Calculated properties

When the band of the bend of OH bonded to Hf and Si (one mode per cell) at the reacting site after the step In-O-H* + HfCl4 → In-O-HfCl3* + HCl (earlier: InMe3 binds at O-H and loses Me as CH4, then H2O replaces the grafted group's Me with OH, releasing CH4 (twice)) on (101)-oriented alpha-cristobalite SiO2 with 4.9 Q3 Si-OH surface sites per nm² (1.6 nm² supercell) is calculated with rev-vdW-DF2 (remark: such values missed their lab check in r2SCAN+rVV10; the product may have lower forms), the harmonic wavenumber is 1207 cm-1.